DFT results

At the vdW-DF-C09 level, TaMoNiAl in No. 216 shows a C44 of 83.94 GPa, a Poisson's ratio νH in the Hill approximation of 0.336, a polycrystalline longitudinal elastic wave velocity vl of 5.499 km/s, a transverse wave speed cT in a polycrystalline solid of 2.735 km/s and a θD from the mean sound velocity of 374.4 K. According to WC, CaAgTe2 in P4/mmm has a C44 of -0.86 GPa. According to PET-MAD-S 1.6 (machine-learned potential), Na2AgPS4 in No. 82 has a C44 of 12.04 GPa, a Poisson's ratio νH in the Hill approximation of 0.357, a polycrystalline longitudinal elastic wave velocity vl of 4.077 km/s, a transverse wave speed cT in a polycrystalline solid of 1.920 km/s and a θD from the mean sound velocity of 229.3 K. According to PET-MAD-S 1.6 (machine-learned potential), MgCd2ZnS4 in No. 111 (at the lattice parameters of MgCd2ZnSe4) has a C44 of 29.09 GPa, a Poisson's ratio νH in the Hill approximation of 0.223, a polycrystalline longitudinal elastic wave velocity vl of 4.218 km/s, a transverse wave speed cT in a polycrystalline solid of 2.517 km/s and a θD from the mean sound velocity of 278.1 K. According to PBEsol, Mg2Cu in No. 225 has a C44 of 9.65 GPa, a Poisson's ratio νH in the Hill approximation of 0.370, a polycrystalline longitudinal elastic wave velocity vl of 4.651 km/s, a transverse wave speed cT in a polycrystalline solid of 2.111 km/s and a θD from the mean sound velocity of 261.0 K. At the optB88-vdW level, NbIr3 in Pm-3m shows a C44 of 241.4 GPa, a Poisson's ratio νH in the Hill approximation of 0.237, a polycrystalline longitudinal elastic wave velocity vl of 5.625 km/s, a transverse wave speed cT in a polycrystalline solid of 3.302 km/s and a θD from the mean sound velocity of 440.7 K. According to PET-OMat-S (machine-learned potential), TiV2NiSi2 in No. 166 has a C44 of 92.69 GPa and a Poisson's ratio νH in the Hill approximation of 0.384. At the PET-OMAD-S (machine-learned potential) level, Hf2VPt in No. 123 shows a C44 of 78.63 GPa, a Poisson's ratio νH in the Hill approximation of 0.329, a polycrystalline longitudinal elastic wave velocity vl of 4.032 km/s, a transverse wave speed cT in a polycrystalline solid of 2.037 km/s and a θD from the mean sound velocity of 262.5 K.